tetragonal Ba2RhAgN (space group P4/mmm), manganese atom occupying a silver lattice site (Mn_Ag), 1 in 6; DFT (PBEsol); density of states within about 0.4 eV of the Fermi level 0.499 states/eV per atom; spin polarisation near the Fermi level -20.07 %; net spin moment of the cell 4.32 μB; largest spin moment on one atom 4.351 μB
Ir8Rh, (100) film, about 8 Å thick ({110} on the underlying cubic axes), with Ni for the outermost Ir; MS1 (remark: doubtful); work function 4.49 eV